We ran r2SCAN shifted to the HSE06 gap on (NH4)3Al2(PO4)3 (C2/c) and found that its refractive index at 589 nm (along c) is 1.56, its refractive index at 589 nm (perpendicular to the bc plane) is 1.57 and its refractive index at 589 nm (along b) is 1.59.

We ran r2SCAN+U shifted to the HSE06 gap on Ba2Fe3LaO8 (P4/mmm, No. 123) and found that its refractive index at 589 nm (across c) is 2.26 and its refractive index at 589 nm (along c) is 2.28.

When HgRbTe3Y (Cmcm, No. 63) is calculated with r2SCAN+rVV10 shifted to the HSE06 gap, the refractive index at 589 nm (along a) is 3.11, the refractive index at 589 nm (along b) is 2.94 and the refractive index at 589 nm (along c) is 3.27.

We ran r2SCAN shifted to the HSE06 gap on Ba2LaO8TaZn2 (P4/mmm, No. 123) and found that its refractive index at 589 nm (across c) is 2.12 and its refractive index at 589 nm (along c) is 2.15.